Relaxed structures from a DFT study of Re on Al's site in Al7BN8 (Cm)

They can include metastable forms and reference structures, such as a clean host or a free molecule. Learned potentials proposed many of the starting structures, and made any amorphous part.

A periodic cell (Al104B15N120Re, charge +2, atomic moments summing to 1.8 μB), relaxed in r2SCAN with forces of up to 0.16 eV/Å left:
240
Lattice="9.7746 -9.1373 5.2844 -9.7746 -9.1373 -5.2844 4.8652 -9.1373 -10.5552" pbc="T T T"
Al 0.067 -22.864 -13.137
Al 0.068 -19.789 -13.113
Al -4.787 -16.761 -13.105
N -1.683 -16.536 -13.144
Al 0.073 -13.651 -13.12
N -1.888 -19.698 -13.017
N 0.802 -21.324 -12.287
N 0.638 -18.258 -12.281
N -4.221 -15.228 -12.273
N 0.85 -15.167 -12.269
Al -2.395 -15.076 -12.221
B -2.565 -18.662 -12.064
N 2.967 -21.328 -10.674
N -1.941 -18.348 -10.689
N 2.973 -15.218 -10.672
N -1.915 -12.168 -10.666
Al 4.864 -21.312 -10.554
Al -0.013 -18.288 -10.562
Al -4.902 -15.225 -10.553
N 3.159 -24.378 -10.536
Al 0.122 -21.337 -10.527
N 3.119 -18.277 -10.534
N -1.757 -15.222 -10.519
Al 0.122 -15.214 -10.523
Al -0.016 -12.166 -10.549
N 3.128 -12.172 -10.529
N 0.586 -16.784 -9.651
Al 2.478 -16.784 -9.651
Al -2.412 -16.725 -9.654
N 5.568 -25.907 -9.637
Al 2.491 -22.887 -9.645
N 5.5 -22.813 -9.63
N 0.597 -19.779 -9.641
Al 2.482 -19.769 -9.644
N 5.488 -19.821 -9.637
N -4.286 -16.731 -9.645
N 5.485 -16.726 -9.634
N -4.28 -13.729 -9.639
Al -2.397 -13.722 -9.624
N 0.602 -13.667 -9.632
Al 2.482 -13.662 -9.642
N 5.488 -13.73 -9.633
N 0.604 -10.672 -9.633
Al 2.477 -10.686 -9.644
N 5.486 -10.632 -9.624
Al 4.94 -22.85 -7.851
Al 0.072 -19.813 -7.856
Al 4.948 -19.781 -7.857
Al 4.943 -16.768 -7.861
Al 0.058 -16.745 -7.865
Al 9.834 -16.736 -7.852
Al -4.819 -13.69 -7.859
Al 0.063 -13.715 -7.857
Al 4.939 -13.715 -7.858
Al -4.815 -10.675 -7.877
Al 4.911 -10.719 -7.858
Al 0.065 -10.643 -7.858
N 3.031 -22.978 -7.793
N 7.925 -22.615 -7.765
N 7.917 -19.89 -7.797
Al 9.835 -19.786 -7.849
N 3.03 -19.672 -7.805
N 3.025 -16.881 -7.81
N -1.857 -16.64 -7.817
N 7.916 -16.62 -7.795
N 7.923 -13.852 -7.8
N -1.854 -13.826 -7.791
N 3.026 -13.583 -7.802
N -6.729 -10.776 -7.816
N 3.019 -10.798 -7.797
N -1.855 -10.522 -7.8
N 3.082 -7.532 -7.817
N 0.658 -21.324 -6.995
Al 2.496 -21.316 -6.981
N 5.696 -21.313 -7.015
B 7.343 -21.278 -6.993
N 10.43 -21.286 -6.976
N 0.815 -18.276 -7.023
B 2.445 -18.277 -7.013
N 5.535 -18.272 -6.994
Al 7.374 -18.26 -6.977
N 10.594 -18.262 -7.006
B 7.333 -15.253 -7.002
N -4.07 -15.227 -7.021
B -2.443 -15.222 -6.998
N 0.648 -15.233 -7.005
Al 2.487 -15.234 -6.999
N 5.7 -15.239 -7.017
N 10.427 -15.231 -6.981
B -7.325 -12.196 -7.006
N -4.233 -12.176 -6.994
Al -2.392 -12.176 -6.981
N 0.809 -12.181 -7.017
B 2.438 -12.185 -7.004
N 5.532 -12.207 -6.988
N 5.726 -9.211 -6.974
N -4.07 -9.133 -7.045
B -2.427 -9.138 -7.031
N 0.651 -9.134 -6.99
Al 2.491 -9.146 -6.983
Al 7.367 -12.27 -6.948
N 2.978 -18.277 -5.41
N 12.762 -18.268 -5.384
N -1.913 -15.232 -5.409
N 7.861 -15.239 -5.394
N -6.789 -12.19 -5.39
N 2.97 -12.178 -5.407
N -1.928 -9.144 -5.396
N 2.974 -6.088 -5.401
N 3.135 -21.321 -5.257
Al 5.012 -21.316 -5.258
Al 0.123 -18.276 -5.268
Al 4.877 -18.276 -5.282
N 8.019 -18.268 -5.254
Al 9.894 -18.267 -5.252
Al -0.017 -15.232 -5.292
N 3.13 -15.229 -5.274
Al 5.008 -15.234 -5.267
Al 9.759 -15.235 -5.27
Al -4.889 -12.195 -5.279
N -1.76 -12.186 -5.255
Al 0.114 -12.18 -5.265
Al 4.866 -12.195 -5.271
N -6.597 -9.204 -5.285
Al -4.662 -9.165 -5.283
Al -0.017 -9.14 -5.277
N 3.118 -9.142 -5.253
Al 0.128 -6.087 -5.257
N 8.015 -12.211 -5.237
Al 4.976 -9.152 -5.21
N 0.615 -19.818 -4.361
Al 2.495 -19.829 -4.381
N 5.497 -19.769 -4.362
Al 7.377 -19.754 -4.364
Al -2.397 -16.783 -4.375
N 5.491 -16.777 -4.361
Al 7.375 -16.786 -4.366
N 0.612 -16.727 -4.37
Al 2.487 -16.725 -4.413
Al 12.265 -16.726 -4.357
N -4.272 -13.685 -4.36
Al -2.395 -13.681 -4.373
N 0.602 -13.733 -4.373
Al 2.478 -13.731 -4.415
N 5.493 -13.691 -4.36
Al 7.375 -13.701 -4.351
Al -2.385 -10.706 -4.352
N 0.598 -10.638 -4.357
Al 2.477 -10.632 -4.364
Re -7.073 -7.563 -4.355
N -4.292 -7.582 -4.388
Al -2.364 -7.582 -4.379
N 0.598 -7.639 -4.36
Al 2.479 -7.647 -4.366
N 0.61 -4.539 -4.357
Al 2.491 -4.529 -4.363
N 10.39 -16.724 -4.348
N 10.388 -13.744 -4.35
Al 7.365 -10.754 -4.308
Al -7.295 -10.682 -4.344
N -4.283 -10.696 -4.341
N 5.489 -10.703 -4.341
Al 0.059 -16.77 -2.602
Al 9.848 -16.762 -2.574
Al 4.964 -16.728 -2.592
N 3.021 -13.851 -2.56
Al 0.055 -13.677 -2.603
Al 4.96 -13.714 -2.59
Al 9.848 -13.697 -2.574
Al 0.074 -10.67 -2.576
Al 4.943 -10.652 -2.564
Al -4.659 -7.552 -2.564
Al 0.066 -7.602 -2.579
Al 4.954 -7.625 -2.574
Al 0.085 -4.577 -2.576
N -1.842 -16.877 -2.528
N 7.925 -16.88 -2.518
N 3.025 -16.593 -2.538
N -1.849 -13.585 -2.524
N 7.929 -13.586 -2.514
N -1.847 -10.794 -2.512
N 7.926 -10.798 -2.498
N 3.031 -10.546 -2.525
N 3.036 -7.738 -2.526
N -1.86 -7.494 -2.533
N -1.827 -4.676 -2.508
N 3.034 -4.432 -2.513
B 2.406 -15.204 -1.959
Al 2.495 -18.281 -1.758
N 0.843 -15.224 -1.779
N 0.669 -18.266 -1.717
Al -2.377 -15.234 -1.704
N 5.551 -15.221 -1.726
Al 7.398 -15.228 -1.705
N 10.605 -15.23 -1.728
B 12.226 -15.194 -1.692
B -2.427 -12.187 -1.716
N 0.658 -12.19 -1.716
Al 2.494 -12.184 -1.706
N 5.703 -12.189 -1.731
B 7.345 -12.185 -1.704
Al -2.373 -9.143 -1.703
N 0.821 -9.136 -1.736
B 2.448 -9.128 -1.715
N 5.541 -9.139 -1.714
Al 7.382 -9.139 -1.698
N 0.659 -6.092 -1.715
Al 2.499 -6.094 -1.702
B -2.412 -6.033 -1.69
Al -2.373 -3.023 -1.699
N 0.832 -3.038 -1.733
N 3.054 -15.11 -0.078
N 7.871 -12.176 -0.115
N 2.984 -9.126 -0.127
Al 0.161 -15.2 -0.004
Al 4.974 -15.166 -0.001
N 8.017 -15.219 0.027
N 3.151 -12.156 0.014
Al 5.03 -12.161 0.028
Al 9.771 -12.179 0.005
Al 0.133 -9.134 0.023
Al 4.883 -9.13 0.003
N 8.025 -9.133 0.023
Al 0.006 -6.093 0.004
N 3.141 -6.095 0.019
Al 5.016 -6.094 0.023
Al 0.132 -3.053 0.02
Al 0.003 -0.017 -0.011
N 5.528 -13.697 0.947
Al 7.411 -13.719 0.931
Al 2.504 -10.663 0.912
N 5.508 -10.62 0.928
Al 7.388 -10.618 0.917
Al 2.5 -7.58 0.914
N 5.501 -7.637 0.925
Al 2.501 -4.619 0.916
Al 2.503 -13.577 0.969
Al 9.852 -10.649 2.697
N 7.94 -10.52 2.761
B 7.353 -9.129 3.549

A periodic cell (Al104B15N120Re), relaxed in r2SCAN with forces of up to 0.41 eV/Å left:
240
Lattice="9.7746 -9.1373 5.2844 -9.7746 -9.1373 -5.2844 4.8652 -9.1373 -10.5552" pbc="T T T"
Al 0.065 -22.856 -13.133
Al 0.064 -19.789 -13.134
N -1.852 -19.684 -13.079
Al 0.046 -16.755 -13.104
Al -4.786 -16.739 -13.144
Al 0.052 -13.696 -13.139
N -1.846 -16.917 -12.87
N 0.813 -21.322 -12.288
N 0.649 -18.281 -12.267
N -4.231 -15.219 -12.268
N 0.81 -15.221 -12.287
B -2.464 -18.27 -12.209
Al -2.395 -15.197 -12.225
N 2.97 -21.317 -10.676
N 2.968 -15.225 -10.677
N -1.911 -12.175 -10.675
N -1.921 -18.292 -10.632
Al -4.897 -15.227 -10.555
Al -0.009 -12.178 -10.556
N 3.149 -24.364 -10.532
Al 0.123 -21.322 -10.53
Al -0.018 -18.278 -10.55
N 3.126 -18.27 -10.533
N -1.756 -15.214 -10.506
Al 0.12 -15.223 -10.527
N 3.128 -12.178 -10.534
N 5.557 -25.884 -9.633
Al 2.496 -22.877 -9.644
N 5.487 -22.8 -9.628
N 0.606 -19.774 -9.632
Al 2.486 -19.763 -9.643
N 5.487 -19.814 -9.634
N 0.602 -16.776 -9.635
Al 2.484 -16.781 -9.645
N -4.278 -16.723 -9.634
Al -2.397 -16.715 -9.631
N 5.489 -16.72 -9.633
N -4.278 -13.727 -9.636
Al -2.398 -13.724 -9.63
N 0.608 -13.674 -9.634
Al 2.488 -13.667 -9.644
N 5.489 -13.726 -9.634
N 0.616 -10.679 -9.639
Al 2.498 -10.681 -9.647
N 5.493 -10.628 -9.632
Al 4.951 -22.85 -7.852
Al 0.069 -19.811 -7.854
Al 4.952 -19.779 -7.855
Al 4.952 -16.759 -7.855
Al 0.069 -16.738 -7.855
Al -4.814 -13.693 -7.858
Al 0.072 -13.712 -7.857
Al 4.954 -13.691 -7.854
Al -4.811 -10.677 -7.872
Al 0.081 -10.643 -7.861
N 3.036 -22.967 -7.797
N 7.911 -22.7 -7.787
N 7.918 -19.912 -7.794
Al 9.837 -19.805 -7.849
N 3.035 -19.671 -7.8
N 3.034 -16.875 -7.802
Al 9.841 -16.738 -7.848
N -1.848 -16.624 -7.79
N 7.922 -16.623 -7.795
N -1.845 -13.826 -7.792
N 7.921 -13.834 -7.794
N 3.038 -13.576 -7.801
N -6.728 -10.798 -7.819
N 3.039 -10.78 -7.8
Al 4.955 -10.669 -7.85
N -1.835 -10.533 -7.805
N 3.055 -7.486 -7.801
N -4.036 -9.14 -7.055
N 0.656 -21.322 -6.991
Al 2.496 -21.32 -6.983
N 5.701 -21.312 -7.01
B 7.33 -21.306 -6.987
N 10.42 -21.32 -6.99
N 0.819 -18.274 -7.015
B 2.45 -18.274 -7
N 5.541 -18.269 -6.991
Al 7.382 -18.267 -6.976
N 10.593 -18.271 -7.004
N -4.063 -15.226 -7.014
B -2.432 -15.227 -6.993
N 0.658 -15.225 -6.996
Al 2.499 -15.226 -6.986
N 5.706 -15.226 -7.012
B 7.337 -15.228 -6.992
N 10.43 -15.228 -6.984
B -7.315 -12.191 -7.007
N -4.223 -12.18 -6.996
Al -2.381 -12.177 -6.982
N 0.824 -12.177 -7.018
B 2.454 -12.176 -7.002
N 5.543 -12.182 -6.988
Al 7.384 -12.189 -6.971
B -2.417 -9.135 -7.019
N 0.663 -9.132 -6.991
Al 2.505 -9.13 -6.983
N 5.696 -9.143 -6.991
N 2.98 -18.274 -5.404
N 12.768 -18.263 -5.388
N -1.903 -15.228 -5.397
N 7.868 -15.228 -5.394
N -6.783 -12.196 -5.407
N 2.979 -12.173 -5.408
N -1.916 -9.131 -5.399
N 2.98 -6.09 -5.397
N 3.135 -21.323 -5.258
Al 5.012 -21.318 -5.254
Al 0.13 -18.273 -5.257
Al 4.88 -18.27 -5.276
N 8.025 -18.269 -5.252
Al -0.004 -15.226 -5.28
N 3.136 -15.224 -5.261
Al 5.014 -15.225 -5.256
Al 9.767 -15.227 -5.27
Al -4.881 -12.193 -5.279
N -1.741 -12.184 -5.259
Al 0.133 -12.176 -5.262
Al 4.879 -12.182 -5.273
N -6.521 -9.261 -5.337
Al -4.648 -9.188 -5.294
Al -9.736 -9.11 -5.27
Al -0.008 -9.13 -5.278
N 3.13 -9.131 -5.252
Al 0.12 -6.092 -5.256
Al 9.902 -18.269 -5.249
N 8.019 -12.186 -5.244
Al 5.004 -9.136 -5.24
N 0.613 -19.822 -4.356
Al 2.494 -19.832 -4.377
N 5.501 -19.77 -4.362
Al 7.382 -19.758 -4.364
Al -2.385 -16.783 -4.365
N 5.501 -16.772 -4.358
Al 7.381 -16.78 -4.363
N 0.616 -16.724 -4.362
Al 2.497 -16.717 -4.374
N 10.392 -16.722 -4.35
Al 12.274 -16.712 -4.358
N -4.266 -13.686 -4.358
Al -2.386 -13.673 -4.368
N 0.611 -13.724 -4.367
Al 2.491 -13.726 -4.388
N 5.499 -13.68 -4.353
Al 7.38 -13.677 -4.358
Al -7.28 -10.668 -4.357
Al -2.364 -10.701 -4.357
N 0.611 -10.628 -4.359
Al 2.494 -10.622 -4.366
Re -6.942 -7.642 -4.359
N -4.331 -7.617 -4.363
Al -2.414 -7.58 -4.364
N 0.611 -7.636 -4.357
Al 2.492 -7.641 -4.364
N 0.61 -4.544 -4.358
Al 2.493 -4.537 -4.367
N 10.387 -13.733 -4.348
N -4.238 -10.715 -4.349
N 5.491 -10.688 -4.347
Al 7.372 -10.706 -4.341
Al 0.079 -16.758 -2.583
Al 9.852 -16.76 -2.573
Al 4.958 -16.736 -2.579
N 3.035 -13.797 -2.558
Al 0.068 -13.676 -2.59
Al 4.956 -13.716 -2.576
Al 9.845 -13.696 -2.571
Al 0.081 -10.663 -2.578
Al 4.956 -10.646 -2.571
Al 0.069 -7.598 -2.581
Al 4.959 -7.622 -2.572
Al 0.074 -4.578 -2.579
N -1.836 -16.875 -2.522
N 7.937 -16.871 -2.52
N 3.043 -16.633 -2.534
N -1.844 -13.575 -2.523
N 7.926 -13.583 -2.512
N -1.833 -10.783 -2.516
N 7.925 -10.79 -2.505
N 3.04 -10.521 -2.522
N 3.042 -7.733 -2.52
N -1.854 -7.487 -2.527
N -1.842 -4.691 -2.521
N 3.042 -4.446 -2.522
Al 2.501 -18.285 -1.75
N 0.811 -15.21 -1.764
B 2.425 -15.155 -1.751
N 0.671 -18.27 -1.713
Al -2.367 -15.226 -1.7
N 5.541 -15.23 -1.705
Al 7.381 -15.229 -1.697
N 10.598 -15.228 -1.727
B 12.232 -15.227 -1.712
B -2.424 -12.182 -1.716
N 0.664 -12.174 -1.715
Al 2.503 -12.166 -1.706
N 5.708 -12.182 -1.73
B 7.34 -12.184 -1.709
Al -2.38 -9.137 -1.702
N 0.825 -9.127 -1.735
B 2.457 -9.127 -1.719
N 5.547 -9.135 -1.709
Al 7.388 -9.137 -1.693
B -2.429 -6.085 -1.718
N 0.661 -6.09 -1.715
Al 2.502 -6.09 -1.701
Al -2.379 -3.043 -1.704
N 0.829 -3.044 -1.736
N 2.968 -15.061 -0.254
N 7.867 -12.184 -0.111
N 2.988 -9.124 -0.12
Al 0.174 -15.219 0.016
Al 4.842 -15.212 0.009
N 8.012 -15.234 0.033
Al 0.002 -12.174 0.001
Al 5.021 -12.177 0.028
Al 9.767 -12.183 0.009
N 3.145 -12.148 0.021
Al 0.137 -9.129 0.023
Al 4.888 -9.134 0.007
N 8.027 -9.137 0.031
Al 0.003 -6.087 0.003
N 3.144 -6.091 0.023
Al 5.021 -6.094 0.028
Al 0.137 -3.04 0.022
N 5.501 -13.728 0.927
Al 7.379 -13.738 0.919
Al 2.497 -13.623 0.919
Al 2.502 -10.67 0.916
N 5.508 -10.63 0.928
Al 7.388 -10.626 0.921
Al 2.505 -7.577 0.917
N 5.509 -7.639 0.928
Al 2.505 -4.606 0.917
Al 9.851 -10.646 2.709
N 7.938 -10.531 2.765
B 7.36 -9.131 3.568

A periodic cell (Al104B15N120Re, charge -2, atomic moments summing to 1.9 μB), relaxed in r2SCAN with forces of up to 0.20 eV/Å left:
240
Lattice="9.7746 -9.1373 5.2844 -9.7746 -9.1373 -5.2844 4.8652 -9.1373 -10.5552" pbc="T T T"
Al -0.012 -13.706 -13.152
Al 0.061 -22.858 -13.143
Al 0.049 -19.792 -13.143
N -1.852 -19.749 -13.076
Al -4.766 -16.728 -13.147
Al 0.031 -16.749 -13.078
N -1.817 -17.085 -12.783
Al -2.38 -15.215 -12.462
N 0.812 -21.327 -12.299
N 0.662 -18.294 -12.268
N -4.242 -15.214 -12.263
N 0.82 -15.215 -12.289
B -2.433 -18.331 -12.195
N 2.974 -21.318 -10.693
N 2.971 -15.228 -10.684
N 3.152 -24.369 -10.552
N -1.928 -18.345 -10.583
Al -0.033 -18.292 -10.559
Al -4.887 -15.226 -10.57
N -1.783 -15.212 -10.601
Al 0.079 -15.222 -10.555
Al -0.026 -12.172 -10.568
N -1.921 -12.137 -10.636
Al 0.124 -21.329 -10.54
N 3.127 -18.272 -10.544
N 3.125 -12.184 -10.549
Al 2.517 -22.883 -9.656
Al 2.491 -19.77 -9.659
N 0.59 -16.777 -9.658
Al 2.471 -16.782 -9.667
Al -2.4 -16.709 -9.694
Al -2.406 -13.735 -9.689
N 0.596 -13.678 -9.652
Al 2.475 -13.67 -9.663
Al 2.504 -10.682 -9.663
N 5.525 -25.895 -9.632
N 5.473 -22.803 -9.637
N 0.612 -19.783 -9.639
N 5.481 -19.818 -9.639
N -4.286 -16.73 -9.645
N 5.488 -16.726 -9.645
N -4.29 -13.721 -9.643
N 5.485 -13.735 -9.646
N 0.619 -10.677 -9.646
N 5.482 -10.643 -9.636
Al 4.969 -22.851 -7.859
Al 0.064 -19.819 -7.867
Al 4.947 -19.778 -7.861
Al 9.826 -19.807 -7.856
Al 4.939 -16.759 -7.87
Al 0.051 -16.741 -7.881
Al 9.838 -16.743 -7.858
Al -4.824 -13.691 -7.872
Al 0.052 -13.712 -7.88
Al 4.942 -13.697 -7.87
Al -4.842 -10.663 -7.865
Al 4.954 -10.672 -7.858
Al 0.069 -10.64 -7.872
N 3.034 -22.972 -7.803
N 7.918 -19.855 -7.796
N 3.026 -19.67 -7.813
N 3.021 -16.876 -7.825
N -1.864 -16.62 -7.82
N 7.917 -16.617 -7.804
N 7.916 -13.853 -7.804
N -1.865 -13.829 -7.819
N 3.025 -13.579 -7.822
N -6.752 -10.804 -7.838
N 3.03 -10.785 -7.813
N -1.851 -10.522 -7.8
N 3.049 -7.491 -7.8
N 7.887 -22.526 -7.698
N 0.658 -21.324 -6.999
Al 2.501 -21.326 -6.995
N 5.677 -21.286 -7.002
B 7.342 -21.284 -6.982
N 10.416 -21.323 -6.999
N 0.806 -18.276 -7.034
B 2.443 -18.283 -7.018
N 5.531 -18.259 -7
Al 7.375 -18.252 -6.979
N 10.593 -18.272 -7.013
N -4.076 -15.227 -7.028
B -2.443 -15.227 -7.02
N 0.642 -15.227 -7.019
Al 2.483 -15.228 -7.015
N 5.701 -15.23 -7.029
B 7.342 -15.231 -7.015
N 10.431 -15.231 -6.998
B -7.324 -12.182 -7.013
N -4.241 -12.176 -7.005
Al -2.399 -12.177 -7.001
N 0.808 -12.179 -7.035
B 2.446 -12.169 -7.019
N 5.533 -12.196 -6.999
Al 7.378 -12.214 -6.979
N 5.687 -9.167 -6.988
N -4.059 -9.133 -7.032
B -2.442 -9.134 -7.007
N 0.657 -9.136 -6.994
Al 2.506 -9.134 -6.987
N 2.968 -18.281 -5.432
N 12.776 -18.269 -5.405
N -1.918 -15.227 -5.414
N 7.873 -15.232 -5.404
N -6.802 -12.206 -5.415
N 2.969 -12.172 -5.436
N -1.923 -9.124 -5.398
N 2.976 -6.095 -5.398
N 3.122 -21.324 -5.266
Al 5.003 -21.31 -5.259
Al 0.115 -18.277 -5.275
Al 4.871 -18.266 -5.286
N 8.019 -18.26 -5.251
Al 9.899 -18.269 -5.257
Al -0.019 -15.228 -5.301
N 3.126 -15.228 -5.297
Al 5.006 -15.23 -5.273
Al 9.777 -15.232 -5.278
Al -4.907 -12.178 -5.286
N -1.761 -12.178 -5.274
Al 0.114 -12.175 -5.279
Al 4.87 -12.192 -5.287
N -6.618 -9.251 -5.35
Al -4.793 -9.169 -5.284
Al -9.706 -9.115 -5.283
Al -0.018 -9.13 -5.28
N 3.123 -9.142 -5.251
Al 0.113 -6.097 -5.259
N 8.018 -12.205 -5.248
Al 5.002 -9.147 -5.249
N 0.604 -19.822 -4.374
Al 2.485 -19.833 -4.383
N 5.481 -19.756 -4.355
Al 7.365 -19.744 -4.354
Al -2.396 -16.785 -4.381
N 5.502 -16.771 -4.371
Al 7.38 -16.774 -4.365
N 0.6 -16.726 -4.39
Al 2.483 -16.726 -4.411
N 10.402 -16.726 -4.358
Al 12.296 -16.716 -4.367
N -4.28 -13.682 -4.372
Al -2.398 -13.669 -4.381
N 0.595 -13.726 -4.394
Al 2.476 -13.723 -4.429
N 5.504 -13.688 -4.374
Al 7.381 -13.691 -4.364
N 10.398 -13.737 -4.357
N -4.262 -10.696 -4.362
Al -2.396 -10.69 -4.373
Al -7.277 -10.618 -4.367
N 0.603 -10.634 -4.368
Al 2.487 -10.633 -4.367
N -4.377 -7.599 -4.364
Al -2.452 -7.581 -4.367
N 0.61 -7.639 -4.361
Al 2.493 -7.647 -4.37
N 0.607 -4.547 -4.364
Al 2.493 -4.542 -4.376
N 5.473 -10.707 -4.346
Al 7.359 -10.736 -4.328
Re -6.948 -7.351 -4.185
Al 0.075 -16.758 -2.6
Al 9.854 -16.762 -2.582
N 3.042 -16.652 -2.611
Al 4.947 -16.736 -2.591
N 3.037 -13.779 -2.641
Al 0.067 -13.691 -2.604
Al 4.947 -13.719 -2.598
Al 9.852 -13.7 -2.581
Al 0.077 -10.678 -2.585
Al 4.94 -10.66 -2.569
Al 0.059 -7.605 -2.59
Al 4.957 -7.627 -2.589
Al 0.072 -4.58 -2.585
N -1.844 -16.878 -2.543
N 7.936 -16.873 -2.523
N -1.849 -13.577 -2.542
N 7.933 -13.587 -2.519
N -1.836 -10.788 -2.535
N 7.919 -10.805 -2.5
N 3.026 -10.542 -2.513
N 3.039 -7.744 -2.525
N -1.862 -7.492 -2.538
N -1.837 -4.693 -2.527
N 3.033 -4.456 -2.532
N 0.808 -15.219 -1.793
B 2.466 -15.182 -1.829
N 0.657 -18.27 -1.743
Al 2.496 -18.264 -1.728
Al -2.362 -15.229 -1.713
N 5.56 -15.227 -1.735
Al 7.389 -15.23 -1.706
N 10.592 -15.232 -1.729
B 12.236 -15.234 -1.717
B -2.426 -12.186 -1.728
N 0.66 -12.188 -1.729
Al 2.503 -12.216 -1.681
N 5.702 -12.191 -1.73
B 7.337 -12.186 -1.705
Al -2.378 -9.147 -1.714
N 0.816 -9.136 -1.747
B 2.452 -9.149 -1.723
N 5.538 -9.141 -1.721
Al 7.379 -9.137 -1.716
B -2.439 -6.079 -1.722
N 0.656 -6.097 -1.725
Al 2.498 -6.099 -1.713
Al -2.39 -3.046 -1.717
N 0.818 -3.047 -1.748
N 3.027 -15.081 -0.445
N 7.873 -12.187 -0.118
N 2.977 -9.15 -0.127
Al 0.198 -15.226 0.018
Al 4.855 -15.17 -0.018
N 8.002 -15.237 0.033
Al 0.019 -12.19 -0.003
Al 4.983 -12.19 0.03
Al 9.766 -12.187 -0.001
Al 0.138 -9.141 0.015
Al 4.875 -9.145 -0.003
N 8.014 -9.139 0.012
Al 0 -6.093 -0.007
N 3.135 -6.103 0.013
Al 5.012 -6.093 0.014
Al 0.138 -3.043 0.013
N 3.119 -12.231 0.056
N 5.517 -13.712 0.925
Al 7.377 -13.732 0.92
Al 2.5 -10.727 0.923
N 5.5 -10.635 0.915
Al 7.378 -10.632 0.908
Al 2.502 -7.595 0.906
N 5.496 -7.642 0.912
Al 2.501 -4.607 0.903
Al 2.518 -13.849 1.007
Al 9.847 -10.645 2.696
N 7.933 -10.538 2.749
B 7.362 -9.134 3.557
